Calculated properties

At the rev-vdW-DF2//r2SCAN+rVV10 level, the reaction SiH3Cl → SiH3* + Cl* (opening one of the surface's Si-O bonds) on dried a-SiO2 substrate with strained Si exposed at the surface and free OH at 1.4 groups/nm² (surface cell area 1.45 nm²) (remark: not checked against measurements; one patch of a glass that a learned potential made; the slab has a lower form) shows a ΔE_rxn (separated reactants → adsorbed products) of -1.25 eV.

According to HISS, a single F-for-O substitution in amorphous-phase InGaZnO4 (first shell of the O site before the defect is introduced: Ga at 1.81 Å, Zn at 2.00 Å, In at 2.10 Å) (remark: a learned potential made the glass; not checked against measurements; one site in one model; includes a lasting rearrangement of the glass) has a (+/-) CTL below the CBM of -0.45 eV.